Calculated properties

BaCa2RuFe2O9 [#156] / PBEsol (remark: doubtful: the cell and its end members may not have kept one structure) / ΔE_mix vs. P-3m1 Ba3RuFe2O9 and P-3m1 Ca3RuFe2O9: 7.955 meV per atom